compound  space group  system  functional  remark  result
gas-phase reaction Zr(OtBu)4 + H2S → Zr(OtBu)3(SH) + tBuOH  -  -  ωB97M-V//PBE0-D3(BJ)  not checked against measurements  reaction enthalpy change, ΔH$_{rxn}$ (298 K) 39.7 kJ/mol; ΔG (298 K, 1 bar) 37 kJ/mol; ΔG (500 K, 1 bar) 33 kJ/mol; ΔG (700 K, 1 bar) 28 kJ/mol
a-SiO$_{2}$ (4.1 OH/nm²)  -  reaction Ru(acac)2(CO)2 → Ru(acac)2(CO)* + CO (Ru(acac)2(CO)2 = bis(acetylacetonato)dicarbonylruthenium), 1.45 nm² periodic slab model  optB88-vdW//r2SCAN+rVV10  r2SCAN+rVV10 missed its lab check on barriers; one patch of a glass that a learned potential made; the slab has a lower form  activation barrier relative to the adsorbed state 2.02 eV; apparent barrier (transition state vs. separated reactants) 0.47 eV
amorphous In-Ga-Zn-O (In:Ga:Zn = 5:1:3)  -  Zn atom (neighbours O at 1.91, 1.96 and 1.96 Å; nearest metal Ga at 2.84 Å; 1.73 Å from the defect) at an O vacancy (charge +1; the missing O was bonded to 1 In, 1 Ga and 1 Zn; nearest metals Ga at 1.6 Å, Zn at 1.7 Å, In at 2.3 Å, Zn at 3.4 Å and In at 3.5 Å)  LAK on r2SCAN geometries  not checked against measurements; a learned potential made the glass; it may ionize in a larger cell; the isotropic part lacks core polarization; this form is never the stable one in HSE06  a$_{iso}$(⁶⁷Zn) 113 MHz; ⁶⁷Zn hyperfine coupling A$_{xx}$ (smallest-magnitude principal value) 101 MHz; zinc-67 principal hyperfine parameter A of intermediate magnitude 106 MHz; ⁶⁷Zn hyperfine coupling A$_{zz}$ (largest-magnitude principal value) 132 MHz
1,2,4-triazole adsorbed on amorphous HfO2 with 6.7 OH per nm²  -  coverage 0.84 per nm², intact  HSE06-D3//r2SCAN+rVV10  not checked against measurements; one small patch, and a learned potential made the glass  adsorption energy (negative if bound) -1.51 eV
the aqueous cleavage of the Si-N bond of Si(NH2)2F-NHSiH3 (a cluster model of silicon nitride) by F⁻  -  4 further explicit waters, etchant at 1 mol/L, associative path  PBE0-D3(BJ)/SMD//B3LYP-D4  this method missed its lab check; probably overstates the barrier, as another protonated group would leave first; ωB97M-V's Si-N barriers are far below those from measured etch rates  overall free-energy barrier ΔG‡ (25 °C, largest climb from the reactants or any earlier minimum) 81.2 kJ/mol; log10(k$_{Eyring}$/s⁻¹) per bond at 25 °C with 1 mol/L etchant -1.4
gaseous dmp  -  name: 3-dimethylaminopropyl radical  B2GP-PLYP-D3(BJ)//ωB97X-D3(BJ)  not checked against measurements  vertical ionisation energy (VIE) 8.06 eV; adiabatic IP (cation undergoes rearrangement) 4.91 eV; E(neutral) − E(anion) at the anion's equilibrium geometry 0.39 eV
β-Si$_{3}$N$_{4}$(0001) functionalized with NH$_{2}$ at 6.0/nm² and NH at 6.0/nm²  -  band of the antisymmetric Si-N stretch of NH bonded to two Si (mixed with the bend of NH bonded to two Si; one mode per cell) at the reacting site before the step N-H* + MoF6 → N-MoF5* + HF, slab model with a cell area of 1.5 nm²  r2SCAN+rVV10  such values missed their lab check in r2SCAN+rVV10; less sure, as it couples to atoms that were held  harmonic wavenumber 948 cm^-1
a-InGaZnO$_{4}$ (cooling rate 270 K/ps)  -  Zn atom (bonded to 4 O at 1.93 to 2.00 Å), no defects, quench #7  r2SCAN  such values missed their lab check; a learned potential made the glass  electric quadrupole interaction constant C_Q(⁶⁷Zn) 12.1 MHz; EFG tensor asymmetry 0.76
gas-phase ion-pair formation e⁻ + V(NMe2)3 → V(NMe2)2⁺ + NMe2⁻ + e⁻  -  -  PBE0-D3(BJ)//ωB97X-D3(BJ)  not checked against measurements  thermochemical reaction threshold ΔE(0 K) 8.57 eV
Mo(110) with 5.4×10¹⁴ Cl/cm² on its terrace  -  etch step *MoO2Cl + *Cl → MoO2Cl2(g) (the Mo is an adatom, and takes Cl from the terrace), in-plane supercell area: 1.12 nm2  RPBE//r2SCAN+rVV10  not checked against measurements  ΔE$_{des}$ of the gaseous product 2.25 eV
gaseous Mo(allyl)(CO)2  -  name: (allyl)dicarbonylmolybdenum  binary-encounter-Bethe (BEB) theory on Hartree-Fock orbitals with an ωB97M-V threshold  not checked against measurements; Hartree-Fock's electronic state may differ from DFT's; a ground state's spin is unsure  total electron-impact ionization cross section at 8 eV 0.0951 Å²; total electron-impact ionization cross section at 10 eV 0.794 Å²; total electron-impact ionization cross section at 12 eV 1.88 Å²; total electron-impact ionization cross section at 15 eV 3.55 Å²; total electron-impact ionization cross section at 20 eV 6.92 Å²; total electron-impact ionization cross section at 30 eV 12.4 Å²
Ni(EtCp)2 adsorbed on Ni-terminated δ-Ni2Si(100) (axes b < a < c)  -  -  rev-vdW-DF2  -  shortest interfacial C–Ni bond, adsorbate C to surface Ni 2.09 Å; longest intra-adsorbate C-C bond length 1.53 Å; maximum Ni–C bond distance in the adsorbate 2.18 Å
amorphous ternary oxide containing indium and zinc in a mole ratio of 1 to 3  -  Zn atom (with a share of the trapped electrons; neighbours O at 1.97, 1.97 and 2.07 Å; nearest metal Zn at 2.52 Å; 2.16 Å from the defect) at interstitial H (charge -1; as a hydroxyl; nearest metals Zn at 2.2 Å, Zn at 2.4 Å, Zn at 2.4 Å, Zn at 2.4 Å and Zn at 2.4 Å)  r2SCAN  a learned potential made the glass; it may ionize in a larger cell; metals trap two of the electrons, and in HSE06 such forms are almost never as stable as charge +1  change in s-orbital occupation in the atomic sphere relative to the same atom in the defect-free structure 0.08
structurally distorted (100)-oriented cubic TaN with a bare surface  -  surface Ta atom (bonded to 5 N, and to O of the adsorbate; 0.6 Å below the adsorbate-free surface's top heavy atom) beside intact adsorbed MeOH, surface coverage 0.65 nm⁻²  r2SCAN on r2SCAN+rVV10 geometries  the thin slab distorts; the surface is metastable, as it has a lower form  Ta Bader charge (ground state) 1.84 e; QTAIM charge of Ta in the presence of the core hole, including the hole's charge 1.34 e
gaseous HfCp2(OH)⁻  -  anion of: bis(cyclopentadienyl)(hydroxo)hafnium  ωB97M-V//ωB97X-D3(BJ)  more diffuse functions might bind the anion more; the ion is at best metastable  ground-state spin multiplicity (2S + 1) 1
Zn/Hf co-substituted wurtzite AlN with cation-site fractions of 16.7% Zn and 16.7% Hf  -  unstressed, disorder represented by a single Al$_{32}$Zn$_{8}$Hf$_{8}$N$_{48}$ quasirandom cell  LDA  not checked against measurements  a-axis length 3.193 Å; cell length c 5.009 Å
Al(N(CH$_{3}$)$_{2}$)2Cl* dissociation to Al(N(CH$_{3}$)$_{2}$)Cl* + N(CH$_{3}$)$_{2}$* on the Al/Ir termination of IrAl(110)  -  -  harmonic transition-state theory on RPBE//rev-vdW-DF2  -  200 °C forward rate constant, log10(k/s⁻¹) 5.5; 300 °C forward rate constant, log10(k/s⁻¹) 6.9; 400 °C forward rate constant, log10(k/s⁻¹) 7.9; log10 of the backward rate constant in site⁻¹ s⁻¹ at 300 °C and unit coverages 6.8; log10 of the fraction of gas-phase collisions with the surface that lead to reaction at 300 °C -2.1
cyclo[C(CH(CH$_{3}$)$_{2}$)CH$_{2}$CH$_{2}$C(CH$_{3}$)CHCH](ads) on Ru(0001)  -  -  r2SCAN+rVV10//rev-vdW-DF2  the same calculation in rev-vdW-DF2 missed its lab check on binding energies  harmonic free energy of adsorption at 10 Pa and 200 °C -1.61 eV; harmonic free energy of adsorption at 10 Pa and 300 °C -1.30 eV; harmonic free energy of adsorption at 10 Pa and 400 °C -1.00 eV
TeZn  -  fluorine in an interstitial position (F$_{\mathrm{i}}$), μ$_{i}$ = μ$_{i}$(pure element) for every species  HSE06  a lower state may be missing; not checked against measurements  defect formation energy E^f for a mid-gap Fermi level -2.21 eV; most stable charge state with the Fermi level at midgap -1 e; defect formation energy of the +1 charge state for E$_{F}$ at the valence band edge -1.66 eV; defect formation energy of the -1 charge state for E$_{F}$ at the valence band edge -1.05 eV
gas-phase reaction SiH3Me + HF → SiH3F + CH4  -  -  r2SCAN-D4//PBE0-D3(BJ)  -  reaction enthalpy change, ΔH$_{rxn}$ (298 K) -129.5 kJ/mol
2H-MoSe$_{2}$ (P63/mmc) with a substitutional Nb_Mo density of 3.2×10²⁰ cm⁻³ (2% of the Mo sublattice)  -  bulk layered material, neutral dopants in a periodic supercell, r2SCAN+rVV10 lattice constants of the pristine host  r2SCAN on r2SCAN+rVV10 geometries  not checked against measurements  SOC-induced change in E$_{VBM}$ − E$_{F}$ (undoped host, rigid-band approximation, same hole concentration) 0.001 eV
a-TiO$_{2}$ (4.1 OH/nm²)  -  MoCl5 adsorbed on a full inhibitor layer of butanethiol (bound by BuSH + OH* → C4H9S* + H2O; 2.7 per nm²), lateral cell area 1.46 nm², under 10 Pa of gas  transition-state theory on HSE06-D3(BJ)//r2SCAN+rVV10  not checked against measurements; one patch of a glass that a learned potential made; with estimated vibrations  log10 of the fractional coverage of physisorbed or chemisorbed intact molecules in equilibrium with the gas at 400 °C, not counting reactions -1.5
an N vacancy near the interface of SiO2 on GaN(1-100)  -  1.8 Å into the GaN from interface 2, at a site bonded to 4 Ga, Fermi level at the VBM of GaN, against N2 molecules  r2SCAN  one site in one model; the defect moves or rebonds away from this site; a charge may be bound only by the small cell; not checked against measurements  E^f (q = +2) 0.06 eV
tetragonal ordered Ge$_{0.25}$Si$_{0.75}$  P-4m2, no. 115  substitutional tungsten on the germanium site (W$_{\mathrm{Ge}}$), chemically ordered alloy, growth conditions giving the lowest formation energy, Δμ(W) = -0.93 eV, Δμ(Ge) = 0 eV with respect to elemental W and Ge  r2SCAN with HSE06 band edges  not checked against measurements  defect formation energy of the 0 charge state for E$_{F}$ at the valence band edge 4.43 eV; defect formation energy of the -1 charge state for E$_{F}$ at the valence band edge 5.31 eV; defect formation energy E^f for a mid-gap Fermi level 4.43 eV
gaseous GaCl3(NMe3)  -  name: trichloro(trimethylamine)gallium  ωB97X-D3(BJ)  -  Ga–Cl distance (center to ligand) 2.158 Å; Ga–N interatomic distance 2.048 Å; Cl-Ga-Cl bond angle 115 degrees; θ(Cl–Ga–N) 103 degrees
w-GaN:La with La at 33.3% of cation sites  -  (0001) film, equibiaxial strain +1%, one SQS realization (Ga$_{32}$La$_{16}$N$_{48}$), single polarization domain  r2SCAN  not checked against measurements  elastic stiffness constant C$_{11}$ 173 GPa; elastic stiffness constant C$_{12}$ 96 GPa; elastic stiffness constant C$_{13}$ 93 GPa; elastic stiffness constant C$_{33}$ 203 GPa; elastic stiffness constant C$_{44}$ 40 GPa
Cu adatom at a close-packed step on Cu(100) with Co at alternate step-edge sites  -  -  transition-state theory on RPBE with PBEsol's prefactor  the same calculation in r2SCAN+rVV10 missed its lab check on barriers; the added element's arrangement is assumed  downhill hop rate across the step edge, per path, 25 °C 34 s⁻¹; downhill hop rate across the step edge, per path, 100 °C 5700 s⁻¹; downhill hop rate across the step edge, per path, 250 °C 1.9e+06 s⁻¹; downhill hop rate across the step edge, per path, 400 °C 4.9e+07 s⁻¹
loss of PF$_{3}$ from Cr(PF$_{3}$)$_{2}$ to give Cr(PF$_{3}$) in the gas phase  -  -  ωB97M-V//ωB97X-D3(BJ)  not checked against measurements  bond cleavage energy at 0 K 0.31 eV
dissociative attachment process e + BHI$_{2}$ → I + BHI⁻ in the gas phase  -  -  r2SCAN-D4//ωB97X-D3(BJ)  not checked against measurements  thermochemical reaction threshold ΔE(0 K) 2.52 eV
H-terminated Si$_{0.5}$Ge$_{0.5}$(100)-(2×1) surface with one H per dimer atom  -  etch step (*Si)2GeH2 + H(g) → (*Si)GeH3 + *Si• (H• breaking the Ge-Si back bond, from the Ge side; once the site has reacted with 1 H2), initial first coordination shell of one Ge: H at 1.53, 1.54 Å and Si at 2.39, 2.40 Å, in-plane cell area 1.22 nm²  HSE06-D3(BJ)//r2SCAN+rVV10 with a ωB97M-V cluster correction  not checked against measurements; one random arrangement of the alloy  reaction energy ΔE$_{r}$ from the isolated reactants to the product -0.92 eV
Cl incorporated on the Si sublattice where Si-terminated CoSi$_{2}$(111) meets β-Si$_{3}$N$_{4}$(0001) in a coincidence lattice  -  A = 0.49 nm² per solute, coincidence lattice of 4:1 surface meshes, azimuthal rotation 0°, Si$_{3}$N$_{4}$ strained by -1.2% and -1.2%  r2SCAN  not checked against measurements; an idealized interface, with no sites tried inside the Si3N4  solute binding energy at the most stable site relative to a substitutional site in bulk CoSi$_{2}$, negative if bound -0.55 eV
amorphous Si$_{36}$N$_{22}$C$_{28}$H$_{54}$ (SiCN:H, [H] = 39 at.%)  -  reaction Si-H + H2S → Si-SH + H2 of one molecule with one Si-H bond, at one 1.5 Å bond picked as typical, with the attacked Si bonded to 1 H, 1 N and 2 C, and the leaving H to 1 Si, at the transition state  r2SCAN+rVV10  the glass is a bond-switching model  Bader charge on Si at the site of attack 2.67 e; Bader charge q(H) of the leaving atom -0.49 e; Bader effective charge of the S atom originating from the molecule -0.37 e; net atomic charge of the transferred H from Bader analysis 0.21 e